{"compound": "cadmium iron oxide CdFeO2", "space_group": "P4/mmm, no. 123", "method": "LAK", "density of states within about 0.2 eV of the Fermi energy [states/eV per atom]": 0.247, "mean carrier speed at the Fermi energy [10⁵ m/s]": 4.031, "spin polarisation in the vicinity of the Fermi level [%]": -53.48, "maximum local spin moment [Bohr magnetons]": 3.588}
{"compound": "L12 LiAl3", "method": "PBE+D3", "density of states within about 0.2 eV of the Fermi energy [states/eV per atom]": 0.309, "mean carrier speed at the Fermi energy [10⁵ m/s]": 12.02}
{"compound": "In2B2PBi3", "space_group": "Pmm2", "method": "PBE+D3(BJ)", "density of states within about 0.2 eV of the Fermi energy [states/eV per atom]": 0.386}
{"compound": "BaFeSTe", "space_group": "Pmm2", "method": "PBEsol", "density of states within about 0.2 eV of the Fermi energy [states/eV per atom]": 1.041, "spin polarisation in the vicinity of the Fermi level [%]": -63.14, "maximum local spin moment [Bohr magnetons]": 2.568}